DFT results

sodium yttrium sulfide in R-3m, no. 166 was studied in PBEsol, where its formation energy from the elements equals -1.91 eV atom⁻¹.

Within revTPSS, NiSbSe4 in P2/m is found to have a computed VBM–CBM gap of 0.00 eV.